{"compound": "α-cristobalite SiO2(101) with a single-silanol density of 4.9 nm⁻²", "system": "band of the torsion of OH bonded to Ru (mixed with the torsion of OH bonded to Si; one mode per cell) at the reacting site after the step O-Ru(C5H5)* + H2O → O-Ru(OH)* + CpH (earlier: RuCp2 binds at O-H and loses Cp as CpH), 1.6 nm² cell", "method": "rev-vdW-DF2", "remark": "such values missed their lab check in r2SCAN+rVV10; the product may have lower forms; less sure, as it couples to atoms that were held", "harmonic wavenumber [cm-1]": 435}
{"compound": "NH2/NH-terminated β-Si3N4(0001) (6.0 NH2 nm⁻², 6.0 NH nm⁻²)", "system": "band of the bend of CH bonded to two C and Ru (mixed with the C-C stretch of CH bonded to two C and Ru; the 2nd highest in wavenumber of 4 such; 2 modes per cell) at the reacting site after the step N-H* + RuCp2 → N-Ru(C5H5)* + CpH, 1.5 nm² cell", "method": "rev-vdW-DF2", "remark": "such values missed their lab check in r2SCAN+rVV10; the product may have lower forms", "harmonic wavenumber (intensity-weighted mean) [cm-1]": 1032}